DFT results

Ca$_{2}$P(10$\bar{1}$1) slab (space group R$\bar{3}$m, no. 166), 7.1 Å film by PBEsol => work function 2.79 eV
WMo2Si6, (001) film, about 10 Å thick ({100} on the underlying tetragonal axes), with Nb for the outermost Mo by PBE => work function 4.66 eV
trigonal Ti$_{2}$C(11$\bar{2}$0) slab (space group R$\bar{3}$m, no. 166), 6.2 Å film by LDA => work function 2.83 eV
Fe3Ni2 (space group C2/m), (100) surface, 11.6 Å film by PBE => work function 4.60 eV